Within HSE06@PBE, α-gallium oxide (strained +4.5% in shear between [0001] and [1-100]) is found to have a calculated minimum direct energy gap of 4.563 eV. When unstrained Ga2O3 (α (corundum), R-3c) is measured, the smallest direct gap is 5.3 eV.
InGa5N6 [Cm, no. 8] (+1% (001) biaxial strain) was studied in DFT-PBE, where its largest N–ligand distance in the first coordination shell equals 2.159 angstrom and its lattice strain perpendicular to the (001) planes equals -0.739 %.